monoclinic BeZnTeS (Pm)
functional: SG4
ω_max(Γ) of the simulation cell: 530.2 1/cm
E_mix (ref. BeZnTe₂ and BeZnS₂, both Pmn21): 78.06 meV/atom

rhombohedral CdTe (R3m)
functional: DFT-r2SCAN
density: 5.650 g/cc
mean NN distance: 2.840 Å
a: 4.635 Å
lattice parameter c: 45.49 Å
mean distance d_avg of the 4 nearest atoms from the Te site: 2.840 Å
lab value: CdTe (cubic, F-43m): density 5.8544 g/cm³ (single crystal, 298 K)

orthorhombic Cd₂SnSe₂S₂ (Fmm2)
functional: DFT-PBEsol
remark: without LO-TO splitting
maximum zone-center phonon frequency (no LO-TO splitting): 330 1/cm

monoclinic SrAgIn (C2/m)
functional: DFT-r2SCAN
mean density of states in a window of roughly ±0.2 eV centred on EF: 0.511 states/eV per atom
intraband plasma frequency ωp (isotropic average): 3.664 eV
orientation-averaged ρλ product: 21.40 10⁻¹⁶ Ω m²

tetragonal CaPdRhP₂ (I4̄m2), using the CaPdNiP₂ cell parameters
functional: WC
mean density of states in a window of roughly ±0.2 eV centred on EF: 0.483 states/eV per atom

rhombohedral LiGeNO (R3m)
functional: DFT-PBEsol
remark: doubtful
harmonic mean of the directional hole effective masses: 1.233 m_e

rhombohedral LaYSeTe (R3m)
functional: DFT-PBEsol
remark: without LO-TO splitting
maximum zone-center phonon frequency (no LO-TO splitting): 203 1/cm

tetragonal Co₂RhAl₃ (P4/mmm)
functional: AM05
mean density of states in a window of roughly ±0.2 eV centred on EF: 0.456 states/eV per atom
largest atomic spin magnetic moment: 0.006 μB

cubic In₃Zn (Pm3̄m)
functional: TM
cell volume per atom: 22.1 Å^3/atom

La2WN4 (Fddd)
functional: vdW-DF2
cell volume per atom: 18.4 Å^3/atom

trigonal Hf₂P₂Se (P3̄m1)
functional: HSEsol
theoretical lowest direct bandgap: 0.911 eV

cubic HfAuAl (F4̄3m)
functional: DFT-HSE06
theoretical lowest direct bandgap: 1.059 eV

trigonal AlPSiS (P3m1)
functional: DFT (LDA)
lowest optical-branch frequency at the BZ center (negative for an imaginary mode): 90.47 1/cm
mean electronic dielectric constant ε∞: 7.945
n∞ (orientational average): 2.819

tetragonal CdZnGe₂Bi₄ (I4̄), -4.5% (001) biaxial strain, out-of-plane dimension fixed
functional: rMS-RPBEl
mean density of states in a window of roughly ±0.2 eV centred on EF: 0.104 states/eV per atom

BaRuP (P4/nmm)
functional: DFT-r2SCAN
ρ(300 K): 46.6 μΩ·cm

Si2CGe (Fmm2), -2.4% uniaxial strain along [001]
functional: MACE-MPA-0 (machine-learned potential)
strain energy per atom: 2.148 meV/atom
applied uniaxial stress (σ > 0 for tension): -1.793 GPa